formula	symmetry	theory	spectral position of the reflectivity minimum [nm]	reflectance at the dip [%]
InTaSe2	P-6m2	r2SCAN	650	32